First-principles data

r2SCAN+rVV10 run on hydroxylated monoclinic ZrO2(-111) surface (4.5 bridging OH/nm²), surface O atom (bonded to 3 Zr, and to Si of the adsorbate; 0.8 Å below the adsorbate-free surface's top heavy atom) beside intact adsorbed Si(OEt)4, at a coverage of 0.75/nm² (remark: a bond of the surface opens) finished: length of the shortest oxygen–zirconium bond = 2.28 Å, longest O–Zr bond length = 2.38 Å, d(O–Si_ads) = 1.74 Å